Calculated properties

InGaZnO4 (amorphous), Zn atom (bonded to 5 O; to 4 O without the defect; 3.83 Å from the defect) at an O vacancy holding two H (charge 0; as two H on metals; the missing O was bonded to 3 In and 1 Zn; nearest metals In at 2.1 Å, In at 2.3 Å, Zn at 2.3 Å, In at 2.4 Å and Zn at 2.9 Å)
functional: DFT (r2SCAN)
remark: such values missed their lab check; a learned potential made the glass; includes a lasting rearrangement of the glass
C_Q (e²qQ/h) of ⁶⁷Zn: -23.0 MHz
EFG tensor asymmetry: 0.58

amorphous Ga-Zn oxide (Ga:Zn = 1:5), Zn atom (bonded to 4 O; 3.62 Å from the defect) at interstitial H (charge -1; as H on metal; nearest metals Zn at 1.6 Å, Zn at 1.8 Å, Zn at 2.6 Å, Ga at 2.9 Å and Zn at 3.2 Å)
functional: DFT (r2SCAN)
remark: such values missed their lab check; a learned potential made the glass; usually not the lowest form at this charge; the sign means little, as η is near 1
C_Q (e²qQ/h) of ⁶⁷Zn: -23.9 MHz
EFG tensor asymmetry: 0.90

amorphous In-Ga-Zn oxide (In:Ga:Zn = 1:1:2), Zn atom (bonded to 4 O; 2.92 Å from the defect) at interstitial H (charge -1; as H on metal; nearest metals In at 1.8 Å, In at 1.9 Å, Zn at 2.2 Å, Zn at 2.9 Å and Zn at 3.2 Å)
functional: LAK on r2SCAN geometries
remark: such values missed their lab check; a learned potential made the glass; usually not the lowest form at this charge; includes a lasting rearrangement of the glass
C_Q (e²qQ/h) of ⁶⁷Zn: 22.9 MHz

amorphous In-Zn-O with In:Zn = 1:3, Zn atom (bonded to 5 O at 1.98 to 2.47 Å), pristine structure from quench run 3
functional: HSE06 on r2SCAN geometries
remark: such values missed their lab check; a learned potential made the glass
C_Q (e²qQ/h) of ⁶⁷Zn: 18.0 MHz

amorphous indium gallium zinc oxide with an atomic ratio of In:Ga:Zn = 2:1:1, Zn atom (bonded to 4 O; to 3 O without the defect; 2.64 Å from the defect) at an O vacancy (charge +2; the missing O was bonded to 2 In and 1 Zn; nearest metals In at 2.5 Å, In at 2.5 Å, Zn at 2.6 Å, Ga at 2.7 Å and Ga at 3.4 Å)
functional: DFT (r2SCAN)
remark: such values missed their lab check; a learned potential made the glass
C_Q (e²qQ/h) of ⁶⁷Zn: 22.4 MHz
EFG tensor asymmetry: 0.46

amorphous In-Ga-Zn oxide (In:Ga:Zn = 1:1:4), Zn atom (bonded to 5 O; to 4 O without the defect; 2.50 Å from the defect) at an O vacancy holding two H (charge +2; as one H on metal and a hydroxyl; the missing O was bonded to 4 Zn; nearest metals Zn at 2.0 Å, Zn at 2.3 Å, Zn at 2.3 Å, Zn at 2.3 Å and Zn at 3.5 Å)
functional: DFT (r2SCAN)
remark: such values missed their lab check; a learned potential made the glass
C_Q (e²qQ/h) of ⁶⁷Zn: -13.3 MHz
EFG tensor asymmetry: 0.55

amorphous indium gallium zinc oxide with an atomic ratio of In:Ga:Zn = 3:1:2, Zn atom (bonded to 4 O; 2.90 Å from the defect) at an O vacancy holding one H (charge +1; as H on metal; the missing O was bonded to 1 In, 1 Ga and 2 Zn; nearest metals Ga at 1.7 Å, In at 2.2 Å, Zn at 2.9 Å, Zn at 3.0 Å and Zn at 3.0 Å)
functional: DFT (r2SCAN)
remark: such values missed their lab check; a learned potential made the glass; includes a lasting rearrangement of the glass
C_Q (e²qQ/h) of ⁶⁷Zn: 14.7 MHz
EFG tensor asymmetry: 0.74

amorphous In-Zn-O with In:Zn = 1:2, Zn atom (bonded to 4 O; 3.13 Å from the defect) at interstitial H (charge -1; as a hydroxyl; nearest metals Zn at 2.3 Å, Zn at 2.6 Å, Zn at 2.6 Å, Zn at 2.6 Å and Zn at 2.7 Å)
functional: HSE06 on r2SCAN geometries
remark: such values missed their lab check; a learned potential made the glass; it may ionize in a larger cell; metals trap two of the electrons, and in HSE06 such forms are almost never as stable as charge +1
C_Q (e²qQ/h) of ⁶⁷Zn: 27.9 MHz